Simulation summary

Compound; System; Method; H–N bond length at the defect [Å]; H···A distance (A = nearest acceptor faced by the defect H, here N) [Å]
α-GaN; nearest-neighbor Cd_Ga–H_i pair, Cs geometry, charge q = 0; HSE06 at r²SCAN's lattice; 1.025; 2.194